Computed values

Task: estimate the RPBE//rev-vdW-DF2 result for CH3CH2OH(a) → CH3CHOH(a) + H(a) on Ir(111) precovered with 1.9 hexafluoroacetylacetonato ligands/nm² (1.61 nm² cell, hfac: hexafluoroacetylacetonate) (remark: the barrier may be too high, as the path starts above the reactants' lowest state; the reactant is unbound in this method, so this means little).
Answer: activation barrier relative to the adsorbed reactant 0.75 eV

Q: What does RPBE//rev-vdW-DF2 give for the surface reaction CC(CF3)O_ads → CF3CO_ads + C_ads over Rh(100)?
A: The activation barrier relative to the adsorbed reactant is 0.80 eV.

Task: estimate the optB88-vdW//rev-vdW-DF2 result for the transfer of one hydrogen atom from CH3CH2OH* to the surface, leaving CH3CHOH*, on Mo(110) initially covered with 2.3 EtCp groups/nm² (periodic surface cell of 1.75 square nanometres) (remark: the same calculation in rev-vdW-DF2 missed its lab check on clean surfaces' barriers).
Answer: activation barrier relative to the adsorbed reactant 0.98 eV, reverse activation barrier from the separately adsorbed products 1.53 eV and transition-state energy relative to the gas-phase reactant 0.41 eV